Within ωB97M-V//PBE0-D3(BJ), the gas-phase reaction Y(OtBu)3 + NH3 → Y(NH2)(OtBu)2 + tBuOH (remark: not checked against measurements) is found to have a heat of reaction at 298 K (ΔH, negative if exothermic) of 80.8 kJ mol⁻¹, a Gibbs free energy of reaction at 298 K and 1 bar of 74 kJ mol⁻¹, a Gibbs free energy of reaction at 500 K and 1 bar of 66 kJ mol⁻¹ and a Gibbs free energy of reaction at 700 K and 1 bar of 58 kJ mol⁻¹. the gas-phase oxygen atom transfer reaction MoO2F2 + CO → MoOF2 + CO2 was studied in PBE0-D3(BJ)//ωB97X-D3(BJ) (remark: the same calculation in ωB97M-V missed its lab check on transition metals' reaction enthalpies), where its heat of reaction ΔH at 298 K equals 42.2 kJ mol⁻¹. Within CCSD(T)//PBE0-D3(BJ), the gas-phase reaction ZrBr4 + NH3 → ZrBr3(NH2) + HBr (remark: not checked against measurements) is found to have a heat of reaction at 298 K (ΔH, negative if exothermic) of 78.3 kJ mol⁻¹. SiH2I2 + Al(CH3)3 → SiHI2CH3 + AlH(CH3)2 (gas-phase ligand exchange) was studied in PW6B95-D3(BJ)//ωB97X-D3(BJ) (remark: not checked against measurements), where its heat of reaction ΔH at 298 K equals -11.7 kJ mol⁻¹. the gas-phase reaction Zn(C2H5)(dmap) → ZnH(C2H5) + CH3N(CH3)CH2C(CH3)O (dmap: 1-dimethylamino-2-propoxide) was studied in RPBE//PBE0-D3(BJ) (remark: not checked against measurements), where its ΔH_rxn at 298 K equals 82.7 kJ mol⁻¹. the gas-phase reaction SiMe4 + HF → SiMe3F + CH4 was studied in r2SCAN-D4//PBE0-D3(BJ), where its heat of reaction at 298 K (ΔH, negative if exothermic) equals -157.8 kJ mol⁻¹. the gas-phase silylation Ir(EtCp)(cod) + SiH4 → Ir(SiH3)(cod) + EtCpH (EtCpH: 1-ethylcyclopentadiene, cod: 1,5-cyclooctadiene) was studied in ωB97M-V//ωB97X-D3(BJ) (remark: not checked against measurements), where its heat of reaction ΔH at 298 K equals 212.9 kJ mol⁻¹, its Gibbs free energy of reaction at 100 °C and 1 bar equals 187.2 kJ mol⁻¹, its Gibbs free energy of reaction at 200 °C and 1 bar equals 180.0 kJ mol⁻¹, its Gibbs free energy of reaction at 300 °C and 1 bar equals 172.7 kJ mol⁻¹ and its Gibbs free energy of reaction at 400 °C and 1 bar equals 165.4 kJ mol⁻¹. Within CCSD(T)//PBE0-D3(BJ), the gas-phase reaction SnH3(SH) → SnH2 + H2S (remark: not checked against measurements) is found to have a heat of reaction at 298 K (ΔH, negative if exothermic) of 124.0 kJ mol⁻¹. the gas-phase reaction SiClI3 → SiClI + I2 was studied in rev-vdW-DF2//PBE0-D3(BJ) (remark: not checked against measurements), where its ΔH_rxn at 298 K equals 247.4 kJ mol⁻¹. Within ωB97M-V//PBE0-D3(BJ), the gas-phase reaction WBr4 + SiH4 → WHBr3 + SiH3Br (remark: not checked against measurements) is found to have a heat of reaction at 298 K (ΔH, negative if exothermic) of 28.8 kJ mol⁻¹, a Gibbs free energy of reaction at 298 K and 1 bar of 18 kJ mol⁻¹, a Gibbs free energy of reaction at 500 K and 1 bar of 9 kJ mol⁻¹ and a Gibbs free energy of reaction at 700 K and 1 bar of 0.0 kJ mol⁻¹. the gas-phase reaction Al(CH3CH(CH2)CH3)2F → Al(CH3CH(CH2)CH3)(CH3CHCH2)F + CH3 was studied in RPBE//PBE0-D3(BJ) (remark: not checked against measurements), where its ΔH_rxn at 298 K equals 275.3 kJ mol⁻¹. GaF3 + Al(C2H5)3 → Ga(C2H5)F2 + Al(C2H5)2F (gas-phase ligand exchange) was studied in r2SCAN-D4//ωB97X-D3(BJ) (remark: not checked against measurements), where its heat of reaction ΔH at 298 K equals -146.6 kJ mol⁻¹. Within PW6B95-D3(BJ)//ωB97X-D3(BJ), Al(CH3)3 + Si2H6 → AlH(CH3)2 + CH3SiH2SiH3 (gas-phase ligand exchange) (remark: not checked against measurements) is found to have a heat of reaction ΔH at 298 K of 4.8 kJ mol⁻¹. the gas-phase ligand exchange Ir(acac)(CO)2 + AlH3 → IrH(CO)2 + AlH2(acac) (acac: acetylacetonate) was studied in PBE0-D3(BJ)//ωB97X-D3(BJ) (remark: not checked against measurements), where its heat of reaction ΔH at 298 K equals -73.0 kJ mol⁻¹. Within r2SCAN-D4//PBE0-D3(BJ), the gas-phase reaction Ni(acac)2 + NH3 → Ni(NH2)(acac) + Hacac (acac: acetylacetonato) (remark: not checked against measurements; a ground state's spin is unsure; the program warned about an electronic state) is found to have a heat of reaction at 298 K (ΔH, negative if exothermic) of 135.4 kJ mol⁻¹. Within CCSD(T)//ωB97X-D3(BJ), the bimolecular gas-phase abstraction step SiCl3 + TaCl5 → SiCl4 + TaCl4 (remark: the same calculation in ωB97M-V missed its lab check on transition metals' reaction enthalpies; strong spin-orbit coupling is left out) is found to have a heat of reaction ΔH at 298 K of -105.1 kJ mol⁻¹. Within r2SCAN-D4//PBE0-D3(BJ), the gas-phase reaction Al(C2H5)Br2 → Al(C2H5)Br + Br (remark: not checked against measurements) is found to have a ΔH_rxn at 298 K of 417.1 kJ mol⁻¹. the gas-phase reaction CHF3 → CF2 + HF was studied in optB88-vdW//PBE0-D3(BJ) (remark: not checked against measurements), where its ΔH_rxn at 298 K equals 231.2 kJ mol⁻¹. Within rev-vdW-DF2//PBE0-D3(BJ), the gas-phase reaction Co(acac)2 → Co(acac) + acac (acac: acetylacetonate) (remark: not checked against measurements) is found to have a ΔH_rxn at 298 K of 390.7 kJ mol⁻¹. the gas-phase reaction Ta(CH3)3Cl2 → Ta(CH3)2Cl2 + CH3 was studied in PBE0-D3(BJ) (remark: not checked against measurements), where its ΔH_rxn at 298 K equals 244.2 kJ mol⁻¹ and its Δ_rS(298 K, 1 bar) equals 170 J/(mol K). the gas-phase reaction Al(NEt2)3 + HF → AlF(NEt2)2 + HNEt2 was studied in CCSD(T)//PBE0-D3(BJ) (remark: not checked against measurements), where its heat of reaction at 298 K (ΔH, negative if exothermic) equals -109.8 kJ mol⁻¹. the gas-phase reaction Ru(CH2CHCHCH2)(CO)3 → Ru(CO)3 + CH2CHCHCH2 was studied in ωB97M-V//PBE0-D3(BJ) (remark: not checked against measurements), where its ΔH_rxn at 298 K equals 273.9 kJ mol⁻¹. Within ωB97M-V//PBE0-D3(BJ), the gas-phase reaction Ca(OMe)2 → CaH(OMe) + HCHO (remark: not checked against measurements) is found to have a heat of reaction at 298 K (ΔH, negative if exothermic) of 241.4 kJ mol⁻¹, a Gibbs free energy of reaction at 298 K and 1 bar of 194 kJ mol⁻¹, a Gibbs free energy of reaction at 500 K and 1 bar of 160 kJ mol⁻¹ and a Gibbs free energy of reaction at 700 K and 1 bar of 126 kJ mol⁻¹. the gas-phase reaction Ti(C5Me5)(NMe2)3 → Ti(C5Me5)H(NMe2)2 + MeN=CH2 was studied in r2SCAN-D4//PBE0-D3(BJ) (remark: not checked against measurements), where its heat of reaction at 298 K (ΔH, negative if exothermic) equals 167.6 kJ mol⁻¹. the gas-phase reaction Al(CH3CH(CH2)CH3)2(EtCp) → Al(cyclo[C(CH2)CHCHCHCH])(CH3CH(CH2)CH3)2 + CH3 was studied in optB88-vdW//PBE0-D3(BJ) (remark: not checked against measurements), where its ΔH_rxn at 298 K equals 285.8 kJ mol⁻¹. Within r2SCAN+rVV10//PBE0-D3(BJ), the gas-phase reaction Al(N(CH3)2)2(EtCp) → Al(N(CH3)2)(EtCp) + N(CH3)2 (remark: not checked against measurements) is found to have a ΔH_rxn at 298 K of 325.2 kJ mol⁻¹. the gas-phase reaction SbH3 + NH3 → SbH2(NH2) + H2 was studied in r2SCAN-D4//PBE0-D3(BJ) (remark: not checked against measurements), where its heat of reaction at 298 K (ΔH, negative if exothermic) equals 35.0 kJ mol⁻¹. Within RPBE//PBE0-D3(BJ), the gas-phase reaction SiCl2(CH3)2 → SiCl2CH3 + CH3 (remark: not checked against measurements) is found to have a ΔH_rxn at 298 K of 337.8 kJ mol⁻¹. Within ωB97M-V//PBE0-D3(BJ), the gas-phase reaction SiMe(OMe)3 → SiHMe(OMe)2 + HCHO (remark: not checked against measurements) is found to have a heat of reaction at 298 K (ΔH, negative if exothermic) of 206.1 kJ mol⁻¹, a Gibbs free energy of reaction at 298 K and 1 bar of 159 kJ mol⁻¹, a Gibbs free energy of reaction at 500 K and 1 bar of 126 kJ mol⁻¹ and a Gibbs free energy of reaction at 700 K and 1 bar of 92 kJ mol⁻¹. the gas-phase reaction cyclo[CH2CH2CH2CH2CH2CH2] → cyclo[CH2CH2CH2CH2CH2CH] + H was studied in RPBE//PBE0-D3(BJ), where its ΔH_rxn at 298 K equals 380.1 kJ mol⁻¹. the gas-phase reaction MoO2I → MoO2 + I was studied in PBE0-D3(BJ) (remark: not checked against measurements), where its ΔH_rxn at 298 K equals 308.2 kJ mol⁻¹ and its Δ_rS(298 K, 1 bar) equals 117 J/(mol K). Within RPBE//PBE0-D3(BJ), the gas-phase reaction RuOF3 → RuF3 + O (remark: not checked against measurements) is found to have a ΔH_rxn at 298 K of 453.2 kJ mol⁻¹.